Compound  Case  Theory  in-plane ⟨Y$_{2D}$⟩ [N/m]
boron monophosphide  free-standing 2D crystal  PBEsol  135.7
SnBi$_{2}$Te$_{4}$  free-standing 2D crystal  PET-MAD-S 1.6 (machine-learned potential)  55.11